Formula	Space group	System	Functional	Remark	Surface energy γ [J m-2]
Ti6ZnTe2 (10-10)	P-62m	18.3 Å thick film	optB86b-vdW	doubtful: it includes the strain energy of another functional's geometry	1.5
HfTi4N5	I4/mmm	(110) surface, 8.6 Å film	DFT (PBEsol)	-	1.5
SrAuP (100)	Immm	4.3 Å thick film	optB88-vdW	doubtful: it includes the strain energy of another functional's geometry	1.0
IrPdGe2 (010)	Pmn2_1	11.1 Å thick film	optB88-vdW	doubtful: it includes the strain energy of another functional's geometry	1.8
Zr2TaSi2 (100)	P4/mbm	17.1 Å thick film	r2SCAN meta-GGA	-	2.7
La2Zn2In (100)	P4/mbm	10.8 Å thick film	HSE06 hybrid DFT	doubtful: it includes the strain energy of another functional's geometry	0.9
CdGa4Bi4S (010)	R3m	6.6 Å thick film	r2SCAN meta-GGA	-	0.4
Ga2AlN2P (100)	Imm2	8.5 Å thick film	DFT (PBEsol)	-	1.1